| crystal | symmetry | system | method | remark | result |
|---|---|---|---|---|---|
| RbCeSe2 | R-3m | - | MS1 | - | net magnetization 0.25 Bohr magnetons per atom |
| Cu2HgGeS2Te2 | Fmm2 | (110) surface, 11.6 Å film | HSE06 hybrid DFT | - | computed VBM–CBM gap 1.39 eV |
| SrAu₃Zn₂ | P6/mmm | - | r2SCAN+SOC | - | D(E) averaged from about 0.4 eV below to about 0.4 eV above E_F 0.384 states/eV per atom |
| PtRh₃Al₄ | Im-3m | - | r2SCAN meta-GGA | - | D_calc 9.398 g/cc; mean distance to the closest neighbouring atom 2.599 Å; lattice constant a 6.002 Å; mean bond length at the Rh site for 8-fold coordination 2.599 Å; mean bond length at the Pt site for 8-fold coordination 2.599 Å |
| ordered Li₄Zn₀.₅Cd₀.₅N₂ | P2/m | - | PET-OMat-S (machine-learned potential) | - | mean atomic volume 10.9 Å3/atom |
| Pt₂Ge | P31m | Cd substituting for Pt (CdPt) (10-fold site), 1 in 18 | r2SCAN+SOC | doubtful: it includes the strain energy of another functional's geometry | ΔE_sub 1.00 eV |
| MgGeP₂ | Fdd2 | - | HSE06 hybrid DFT | - | photon energy at which the absorption coefficient reaches 10 μm⁻¹ 3.070 eV; reflectivity at 589 nm 25.60 %; n(589 nm) 3.048; extinction coefficient k at 589 nm 0.000; n(193 nm) 2.140; extinction coefficient k at 193 nm 2.400 |
| ordered LaInZnTe₀.₅Se₂.₅ | Pm | - | r2SCAN meta-GGA | - | formation enthalpy -1.20 eV/atom |
| HfPtS3Se | - | sheet | r2SCAN meta-GGA | doubtful | ionisation energy 6.42 eV |
| ordered In₀.₁₂₅Ga₀.₈₇₅ | I4/mmm | - | DFT (PBEsol) | - | mean atomic volume 18.8 Å3/atom |
| Mg₆SiCTe₂ | Fm-3m | - | DFT-LDA | doubtful | static dielectric constant κ 64.4 |
| V3PN | Cmcm | - | r2SCAN meta-GGA | - | D(E) averaged from about 0.2 eV below to about 0.2 eV above E_F 0.655 states/eV per atom |
| Ba2Sc2O5 | P4/mmm | Ti substituting for Sc, 1 in 8 | HSE06 hybrid DFT | - | computed largest energy gap near the Fermi level 2.330 eV; computed HOMO-LUMO gap 0.000 eV |
| Rb₂TeBr₄I₂ | I4/m | (1 0 1) surface plane, 6.4 Å film | GW (G0W0 from PBEsol) | - | computed VBM–CBM gap 4.45 eV |
| beta-Ag₂HgI₄ | - | neutral antisite Hg on the Ag sublattice (HgAg) (site 1 of 2), 35-atom cell, from the pure elements | r2SCAN+D4 | doubtful: it includes the strain energy of another functional's geometry | E_f 0.88 eV |
| RbKAuAs | Ama2 | Cd substituting for Au (CdAu), 1 in 8 | r2SCAN+rVV10 | doubtful: it includes the strain energy of another functional's geometry | ΔE_sub 1.12 eV |
| ordered Pb₂CdS₁.₅Se₁.₅ | C2/m | - | HSE06 hybrid DFT | - | computed largest energy gap near the Fermi level 0.889 eV; computed HOMO-LUMO gap 0.889 eV |
| ordered Al₀.₇₅In₁.₂₅O₃ | Imm2 | - | DFT (PBEsol) | - | static dielectric constant κ 19.6 |
| La₄InCl₅ | P-1 | - | HISS | - | D(E) averaged from about 0.4 eV below to about 0.4 eV above E_F 0.358 states/eV per atom |
| CaHfGeO₅ | C2/c | N substituting for O (NO) (site 1 of 3), 1 in 20 | r2SCAN meta-GGA | - | lattice constant a 6.823 Å; b-axis length 9.111 Å; c lattice constant 7.535 Å; average bond length at the dopant site (3 nearest neighbors) 2.161 Å; relative change in volume per atom 1.128 % |
| Hf₂CuSi₄ | Cmcm | (0 0 1) surface plane, 7.3 Å film | DFT-LDA | - | work function φ 4.33 eV |
| InBSb₂ | P3m1 | - | DFT (PBEsol) | - | D(E) averaged from about 0.2 eV below to about 0.2 eV above E_F 0.268 states/eV per atom; average electron speed at the Fermi level 4.811 10⁵ m/s |
| Ba₂FeTaO₆ | P4/mmm | neutral antisite Fe on the Ba sublattice (FeBa), 30-atom cell | r2SCAN meta-GGA | not the ground state | D(E) averaged from about 0.4 eV below to about 0.4 eV above E_F 0.166 states/eV per atom; near-E_F spin polarization -76.58 %; net spin magnetic moment per cell 18.81 μB; maximum site-projected spin moment 4.021 μB |
| NaOsOCl₄ | C2/m | sheet, 2 layers | r2SCAN+D3(BJ) | doubtful | net magnetization 0.07 Bohr magnetons per atom |